Calculated properties

- ZrGe$_2$O$_6$ (P-31m): r2SCAN with independent particles and HSE06's gap, at long wavelengths independent-particle birefringence Δn in the long-wavelength limit 0.001, zero-frequency IPA refractive index n(0) 1.97
- FeSi$_4$P$_4$ (P1): Kwant, on bands from HSE06 with spin-orbit coupling (remark: or less, for an indirect gap, without phonons) peak forward tunneling current density -6 log₁₀ of A/cm²
- Nb3B2 (P4/mbm): r2SCAN energy width of the hyperbolic regime 0.00 eV, CIE 1976 lightness (L*) 78.4, plasma energy (minimum over polarisation directions) 4.25 eV, ratio of the second-largest to the largest principal plasma energy 0.78, daylight transmittance at a film thickness of 200 nm 0.00 %, plasmonic quality factor −ε$_1$/ε$_2$ at 555 nm 0.00
- ThTl$_3$ (Pm-3m): r2SCAN shear modulus 27 GPa, elastic modulus 71 GPa
- Gd$_2$W$_2$O$_9$ (P2$_1$/c): r2SCAN+U, with HSE06's ε∞ static dielectric constant κ 27.1
- chalcopyrite MgSnSb$_2$: Boltzmann equation in r2SCAN+rVV10 wave-like tunneling fraction of the lattice thermal conductivity at 300 K from the Boltzmann transport equation with r2SCAN 0.96 %, anisotropy factor κ$_{lat}$(max)/κ$_{lat}$(min) at T = 300 K from the BTE with the r2SCAN meta-GGA 1.02, smallest principal value of the lattice thermal conductivity tensor at 300 K from the Boltzmann transport equation with r²SCAN 7.88 W m-1 K-1, r2SCAN BTE mode-averaged phonon linewidth normalized by frequency at 300 K 0.92 %, mean κ$_{lat}$ at T = 300 K obtained by solving the phonon Boltzmann equation with r2SCAN force constants 7.92 W m-1 K-1, orientationally averaged lattice contribution to the thermal conductivity for a crystallite size of 20 nm at 300 K (vdW-corrected r2SCAN) 1.43 W m-1 K-1
- double perovskite LiLa$_2$RuO$_6$: r2SCAN net spin moment 0.00 μ_B/atom
- Ge$_3$SbTe$_6$(40-3) (P2$_1$/m): r2SCAN+rVV10 E$_{surf}$ 0.30 J m⁻²
- Ag$_2$ZnGeTe$_4$ (I-4): Boltzmann equation in the hybrid HSE06 κ$_C$/(κ$_P$ + κ$_C$) at 300 K (phonon BTE, HSE06) 5.04 %, κ$_L$,max/κ$_L$,min (HSE06, 300 K) 1.01, κ$_L$ along the lowest-κ$_L$ direction (HSE06, 300 K) 1.61 W m-1 K-1, mean relative phonon linewidth at 300 K (HSE06) 3.4 %, direction-averaged lattice thermal conductivity κ$_{lat}$ at 300 K from the HSE06 phonon BTE 1.62 W m-1 K-1
- Hf$_6$NiAl$_2$ (P-62m): r2SCAN, intrinsic part, bands filled at 300 K unconventional spin Hall conductivity (r²SCAN, spin polarisation along the spin flow) 134 ħ/e S/cm, r2SCAN SHC -173 ħ/e S/cm
- HfZn$_2$Ga (P4/mmm): r2SCAN+rVV10 ratio of the second-largest to the largest principal plasma energy 1, integrated solar absorptance A$_{sol}$ of an optically flat surface 46 %, daylight transmittance at a film thickness of 10 nm 22 %, plasmonic quality factor −ε$_1$/ε$_2$ at 633 nm 0.00, reflectance (633 nm) 42 %, reflectance contrast between polarisations at 633 nm 4 points
- α-BaZn2As2 (Pnma), (001) surface: r2SCAN ionization potential 3.15 eV